Computed values

Formula & Space group & Method & Bulk modulus K [GPa] \\
\hline
ordered Zr₀.₅Ti₁.₅N & No. 74 & PBEsol & 206 \\